First-principles data

crystal & symmetry & case & theory & computed band-gap energy [eV] \\
\hline
Y$_2$Sc$_5$N$_7$ & Immm & +1.5% shear deformation between [010] and [001] & PBEsol & 0.00 \\
Zn$_4$S$_3$Te & Cm & at p = 2 GPa & GLLB-SC & 1.69 \\